monoclinic HfO2 in P21/c, Al(Hf)-Ta(Hf), charge -1, spin 1/2, about C1 symmetry, nucleus: Hf with 7 O at 2.04 to 2.27 Å, 3.45 Å from the atom with the most spin; r²SCAN on HSE06 geometries (remark: hardly checked against measurements for such a metal; the isotropic part lacks core polarization); Hf-177 isotropic HFCC: 6.77 MHz; ¹⁷⁷Hf anisotropic hyperfine parameter b (A∥ = a + 2b): 0.36 MHz
HfSiO4 in I41/amd, Y(Hf)-Y(Hf), charge 0, spin 1, about C2h symmetry, nucleus: Hf with 8 O at 2.10 to 2.30 Å, 4.14 Å from the atom with the most spin, mean of 2 alike; HSE06 (remark: the isotropic part lacks core polarization); Hf-177 isotropic HFCC: -1.24 MHz; ¹⁷⁷Hf anisotropic hyperfine parameter b (A∥ = a + 2b): 0.12 MHz
ZrHfO4 in Pc, Al(Zr)-Ta(Hf), polar orthorhombic phase, Hf and Zr in alternate (001) planes, charge +1, spin 1/2, about C1 symmetry, nucleus: Hf with 7 O at 2.01 to 2.32 Å, 2.32 Å from the atom with the most spin; HSE06 (remark: hardly checked against measurements for such a metal; a lower, rearranged state exists; the isotropic part lacks core polarization); Hf-177 isotropic HFCC: -10.9 MHz; ¹⁷⁷Hf anisotropic hyperfine parameter b (A∥ = a + 2b): -0.20 MHz
monoclinic ZrO2 in P21/c, Hf on Zr's site next to N on O's site, charge 0, spin 1/2, on the O site with 3 Zr at a mean 2.09 Å, about C1 symmetry, nucleus: Hf with 6 O at 2.04 to 2.24 Å and 1 N at 2.11 Å, part of the defect, 2.11 Å from the atom with the most spin; r²SCAN on HSE06 geometries (remark: this charge is never the stable one; the isotropic part lacks core polarization); Hf-177 isotropic HFCC: -26.8 MHz; ¹⁷⁷Hf anisotropic hyperfine parameter b (A∥ = a + 2b): -0.91 MHz
corundum (Al2O3), Ga(Al)-Hf(Al), charge 0, spin 1/2, about C3 symmetry, nucleus: Hf with 6 O at 2.04 to 2.09 Å, part of the defect, 2.67 Å from the atom with the most spin; DD-PBE0 on HSE06 geometries (remark: hardly checked against measurements for such a metal; this charge is never the stable one; the orbital term is left out, and may be large; the isotropic part lacks core polarization); Hf-177 isotropic HFCC: 37.2 MHz; ¹⁷⁷Hf anisotropic hyperfine parameter b (A∥ = a + 2b): 5.91 MHz